Formula	Symmetry	System	Theory	Mean outward shift of the defect site's first shell of neighbours [Å]	Largest shift of a host atom [Å]
silicon carbide	P6₃mc, #186	neutral antisite Si on the C sublattice (site 1 of 2), (0001)-oriented, in-plane biaxial strain of +3.6%, supercell size 32 atoms	PBE	0.217	0.267
LiSr₃SbO₆	R3̄c, #167	neutral antisite Li on the Sr sublattice, calculated in a cell of 44 atoms	PBE	0.061	0.174
CoNiSi₄	Pmmn, #59	neutral antisite Si on the Co sublattice, calculated in a cell of 24 atoms	PBEsol	0.114	0.126
In2AlPAs2	Cm	neutral P vacancy, 36-atom cell	PBE	-0.190	0.649
theta-aluminum oxide	-	neutral O vacancy defect (site 2 of 3), calculated in a cell of 30 atoms	PBE	-0.070	0.147
MgZnSSe	P3m1, #156	neutral Se vacancy defect (site 4 of 4), calculated in a cell of 48 atoms	PBE	-0.128	0.958
ordered Sn₀.₂Si₀.₃Ge₀.₅	Cm, #8	neutral Sn vacancy defect, calculated in a cell of 30 atoms	PBEsol	-0.471	0.638
PdSeS	Pca21	neutral Se-on-Pd antisite, 24-atom cell	rev-vdW-DF2	0.180	0.258
NbPBr	P6̄m2, #187	neutral Nb vacancy defect (next to 6 P), (0001)-oriented, in-plane biaxial strain of -0.75%, supercell size 24 atoms	PBE+D3(BJ)	-0.557	0.588
ordered Ga₀.₇₅Al₀.₂₅N	P4̄3m, #215	neutral Al vacancy defect, calculated in a cell of 32 atoms	PBE	0.248	0.248
Bi₁₃O₂₀	I23, #197	neutral Bi vacancy defect (4-fold site), calculated in a cell of 33 atoms	r2SCAN	0.802	0.802
Mg₂GeSiO₆	R3, #146	neutral O vacancy defect (site 2 of 2), calculated in a cell of 40 atoms	LDA	-0.015	0.377
ordered GeS₀.₅Te₀.₅	Cm, #8	neutral antisite Te on the S sublattice, calculated in a cell of 36 atoms	PBE	0.192	0.217
ordered HfSe₁.₅Te₀.₅	P3m1, #156	neutral Te vacancy defect, calculated in a cell of 24 atoms	PBE+D3(BJ)	-0.002	0.037
ordered Cd₀.₂₅Zn₀.₇₅O	P3m1, #156	neutral antisite Cd on the Zn sublattice (site 2 of 3), calculated in a cell of 32 atoms	PBEsol	0.169	0.201
Ti₆AlTlN₂	Fm3̄m, #225	neutral Tl vacancy defect, calculated in a cell of 40 atoms	PBE	-0.015	0.030
ordered Sc₀.₇₅In₀.₂₅N	Cmmm, #65	neutral Sc vacancy defect (site 2 of 2), calculated in a cell of 32 atoms	PBEsol	0.140	0.152
RbKBrI	R3m, #160	neutral antisite Br on the I sublattice, calculated in a cell of 28 atoms	LDA	-0.116	0.123
lithium thiogallate	R3m, #160	neutral Ga vacancy defect, calculated in a cell of 28 atoms	PBE	0.149	0.377
SnO2	Cmmm	neutral O vacancy (site 2 of 2), under -2.4% of biaxial strain in the (110) plane, 24-atom cell	PBE	-0.071	0.157
Cd4HgS5	Cm	neutral S vacancy (site 2 of 5), 30-atom cell	PBE	-0.070	1.469
indium antimonide	Cmcm, #63	neutral Sb vacancy defect (next to 6 In), calculated in a cell of 24 atoms	PBE	-0.068	1.141
HfTi3N4	R-3m	neutral N vacancy (next to 6 Ti), 32-atom cell	r2SCAN	0.072	0.073
In2PAs	P3m1	neutral In vacancy (next to 1 As and 3 P), 36-atom cell	PBEsol	-0.265	0.497